First-principles data

Compound, Space group, System, Method, Result, experiment
Rb2PdS2, Immm, +0.5% uniaxial strain along [100], r²SCAN, lowest optical phonon at the zone centre (negative if imaginary) 58.36 cm⁻¹; mean electronic relative permittivity 5.114; long-wavelength refractive index (mean over directions) 2.261, -
trigonal Cd3Zn3S2Se4, P3m1, -1.6% [1-100] uniaxial strain, HSE06, lowest optical phonon at the zone centre (negative if imaginary) 25.58 cm⁻¹, -
tetragonal HfCuSi2, P4/nmm, -2.4% (001) biaxial strain, r²SCAN, lowest optical phonon at the zone centre (negative if imaginary) 110.3 cm⁻¹, -
trigonal Hf2ZrSe2Te4, P3m1, +1.6% [11-20] uniaxial strain, r²SCAN+D3(BJ), lowest optical phonon at the zone centre (negative if imaginary) 16.61 cm⁻¹, -
BaSiO3, P212121, -, GGA-PBEsol, lowest optical phonon at the zone centre (negative if imaginary) 42.41 cm⁻¹; mean electronic relative permittivity 3.062; long-wavelength refractive index (mean over directions) 1.750, refractive index 1.67
rhombohedral ordered CdSe0.2Te0.8, R3m, -3% (0001) biaxial strain, PET-OMat-S (machine-learned potential), lowest optical phonon at the zone centre (negative if imaginary) 20.34 cm⁻¹, -
tetragonal TiV5Sn2, P-4m2, -, GGA-PBEsol, lowest optical phonon at the zone centre (negative if imaginary) 80.00 cm⁻¹, -
Fr2AgGaF6, Fm-3m, -0.75% biaxial strain in the (111) plane, GGA-PBEsol, lowest optical phonon at the zone centre (negative if imaginary) 57.64 cm⁻¹, -
orthorhombic CaLaIrCu, Amm2, -, r²SCAN, lowest optical phonon at the zone centre (negative if imaginary) 80.22 cm⁻¹, -
TaPd2, Immm, -2.25% uniaxial strain along [001], PET-OMat-S (machine-learned potential), lowest optical phonon at the zone centre (negative if imaginary) 110.1 cm⁻¹, -
Rb2NaInBr4, P2/m, -, MACE-MPA-0 (machine-learned potential), lowest optical phonon at the zone centre (negative if imaginary) 27.43 cm⁻¹, -
cubic SrSnH6, Fm-3m, -, HSE06, lowest optical phonon at the zone centre (negative if imaginary) -136.6 cm⁻¹, -